* Fe₄TiSi₃ in P4/mmm: r²SCAN lowest optical phonon at the zone centre (negative if imaginary) 214.7 cm⁻¹
* Ge₂HfO₄ in P4₂/mbc: GGA-PBEsol mean electron effective mass 0.58 electron masses
* Mg2HfZr7Zn2 in I4mm, +1% uniaxial strain along [001]: MACE-MPA-0 (machine-learned potential) (remark: without LO-TO splitting) highest zone-center phonon frequency 228 cm⁻¹
* HfRhNiCu in Pmmm, (001) plane strained biaxially by +1.6%, remaining dimensions unchanged: r²SCAN+rVV10 density of states within about 0.2 eV of the Fermi level 0.257 states/eV per atom, mean Fermi velocity 3.233 10⁵ m/s, energy relative to the unstrained cell 9.835 meV/atom, mean in-plane stress, positive in tension 6.929 GPa
* Sc₂NbZn in P4/mmm, (100)-plane biaxial strain: -1.2%: PET-OMat-S (machine-learned potential) energy relative to the unstrained cell 2.594 meV/atom, mean in-plane stress, positive in tension -1.772 GPa
* MgZr3 in Pmmn: r²SCAN volume 22.7 Å³ per atom
* YRu2GeSi in I4mm: MACE-MPA-0 (machine-learned potential) volume 17.6 Å³ per atom
* Ti₆IrBi in Pm3̄: HISS volume 16.7 Å³ per atom
* Cd2Be3STe4 in R3m: PET-MAD-S 1.6+D3(BJ) (machine-learned potential) volume 25.0 Å³ per atom
* V3SnN in Pm-3m: r²SCAN Poisson's ratio (Hill average) 0.325, longitudinal speed of sound in a polycrystal 6.651 km/s, transverse speed of sound in a polycrystal 3.388 km/s, elastic Debye temperature 481.7 K
* Co₂PdAl₃ in P3̄m1: r²SCAN density of states within about 0.4 eV of the Fermi level 0.293 states/eV per atom, spin polarisation near the Fermi level 22.78 %, largest spin moment on one atom 0.965 μB, energy of mixing from PdAl and CoAl in the Pm-3m structure 29.98 meV/atom
* CsIn2 in Imma: HSE elastic Debye temperature 117.3 K